{"compound": "orthorhombic Ir5 Ta3 Ti3 W1", "space_group": "Cmm2", "system": "under an applied pressure of 5 GPa", "method": "r²SCAN", "distance from tantalum to the furthest atom in its first coordination sphere [Å]": 3.498, "volume strain εV [%]": -1.825}
{"compound": "monoclinic B6 Ta5 Zr1", "space_group": "C2/m", "system": "biaxial ε∥ = +1%, (001) plane", "method": "r²SCAN", "distance from tantalum to the furthest atom in its first coordination sphere [Å]": 2.340, "strain perpendicular to the (001) plane [%]": -0.617}
{"compound": "monoclinic Hf1 S1 Se2 Ta1 Te1", "space_group": "Pm", "system": "biaxial ε∥ = +2.4%, (001) plane", "method": "r2SCAN+rVV10", "distance from tantalum to the furthest atom in its first coordination sphere [Å]": 2.809, "strain perpendicular to the (001) plane [%]": -1.289}
{"compound": "monoclinic C3 Hf1 N1 Ta4", "space_group": "Cm", "system": "[100] axis strained uniaxially by +0.5%", "method": "r²SCAN", "distance from tantalum to the furthest atom in its first coordination sphere [Å]": 2.267, "mean transverse normal strain [%]": -0.122}
{"compound": "TaPCl", "space_group": "Cm", "system": "+2% biaxial strain in the (001) plane", "method": "r2SCAN+D3(BJ)", "distance from tantalum to the furthest atom in its first coordination sphere [Å]": 2.720, "strain perpendicular to the (001) plane [%]": -1.561}
{"compound": "monoclinic tantalum pentoxide", "space_group": "C2/m", "system": "[100] axis strained uniaxially by -2.4%", "method": "r²SCAN", "distance from tantalum to the furthest atom in its first coordination sphere [Å]": 2.098, "mean transverse normal strain [%]": -0.098}
{"compound": "monoclinic Ta2 W5", "space_group": "C2/m", "system": "biaxial ε∥ = +2%, (001) plane", "method": "r²SCAN", "distance from tantalum to the furthest atom in its first coordination sphere [Å]": 3.257, "strain perpendicular to the (001) plane [%]": -1.586}
{"compound": "monoclinic silver tantalate", "space_group": "C2/m", "system": "under an applied pressure of 6 GPa", "method": "r²SCAN", "distance from tantalum to the furthest atom in its first coordination sphere [Å]": 2.193, "volume strain εV [%]": -5.293}
{"compound": "TaNbO4", "space_group": "Pmn21", "system": "at 5 GPa", "method": "r²SCAN", "distance from tantalum to the furthest atom in its first coordination sphere [Å]": 2.046, "volume strain εV [%]": -1.929}
{"compound": "orthorhombic Se5 Ta1", "space_group": "Cmcm", "system": "biaxial ε∥ = +1%, (100) plane", "method": "r2SCAN+D3(BJ)", "distance from tantalum to the furthest atom in its first coordination sphere [Å]": 2.671, "strain perpendicular to the (100) plane [%]": -0.386}
{"compound": "TaNiPt", "space_group": "C2/m", "system": "at 6 GPa", "method": "r²SCAN", "distance from tantalum to the furthest atom in its first coordination sphere [Å]": 2.803, "volume strain εV [%]": -2.346}
{"compound": "orthorhombic Mo5 Ta3", "space_group": "Imm2", "system": "biaxial ε∥ = -1%, (100) plane", "method": "r²SCAN", "distance from tantalum to the furthest atom in its first coordination sphere [Å]": 3.227, "strain perpendicular to the (100) plane [%]": 0.694}
{"compound": "monoclinic Ag3 Ta5", "space_group": "C2/m", "system": "biaxial ε∥ = -0.8%, (010) plane", "method": "r²SCAN", "distance from tantalum to the furthest atom in its first coordination sphere [Å]": 3.423, "strain perpendicular to the (010) plane [%]": 0.708}
{"compound": "Ta3W13", "space_group": "Amm2", "system": "at 7.5 GPa", "method": "r²SCAN", "distance from tantalum to the furthest atom in its first coordination sphere [Å]": 2.777, "volume strain εV [%]": -2.396}
{"compound": "monoclinic N1 Nb1 Ta1", "space_group": "Cm", "system": "biaxial ε∥ = -1.5%, (001) plane", "method": "r²SCAN", "distance from tantalum to the furthest atom in its first coordination sphere [Å]": 2.149, "strain perpendicular to the (001) plane [%]": 1.363}
{"compound": "Ta2Al3", "space_group": "Cmcm", "system": "at 15 GPa", "method": "r²SCAN", "distance from tantalum to the furthest atom in its first coordination sphere [Å]": 2.997, "volume strain εV [%]": -7.788}